Simulation summary

According to r²SCAN ΔSCF, a Ga atom (neighbours O at 1.85, 1.90, 1.97 and 2.02 Å; H at 1.72 Å; nearest metal Ga at 2.88 Å; 1.72 Å from the defect) at interstitial H (charge -1; as H on metal; nearest metals Ga at 1.7 Å, In at 2.0 Å, In at 2.7 Å, Ga at 3.1 Å and Ga at 3.1 Å) in amorphous InGaZnO4 (cooled at 270 K/ps) (remark: not checked against measurements; a learned potential made the glass; usually not the lowest form at this charge; without the cell's charged background, about 0.2 eV higher per unit of positive charge) has a core-electron binding energy shift ΔCEBE of Ga 2p from the Ga mean in the defect-free film of 0.16 eV.